## bare (100) face of TiN, inhibitor layer of benzaldehyde (bound by benzaldehyde → benzaldehyde*), 1.78 nm² of surface per supercell
RPBE//r2SCAN+rVV10 results
remark: r2SCAN+rVV10 missed its lab check on layers' densities and losses
ΔE_rxn per added molecule, 0 → 0.6 nm⁻²: 0.01 eV

## clean ruthenium (0001) surface, inhibitor layer of pinacolborane (bound by HBpin → BC6H12O2* + ½ H2), 1.57 nm² of surface per supercell
RPBE//r2SCAN+rVV10 results
remark: r2SCAN+rVV10 missed its lab check on layers' densities and losses
ΔE_rxn per added molecule, 0 → 0.6 nm⁻²: 0.28 eV

## (-111) facet of monoclinic HfO₂ bearing 2.3 terminal and 2.3 bridging hydroxyl (OH) groups per square nanometer, inhibitor layer of butanethiol (bound by BuSH + OH* → C4H9S* + H2O), 1.31 nm² of surface per supercell
rev-vdW-DF2//r2SCAN+rVV10 results
remark: r2SCAN+rVV10 missed its lab check on layers' densities and losses
ΔE_rxn per added molecule, 0 → 0.8 nm⁻²: -0.24 eV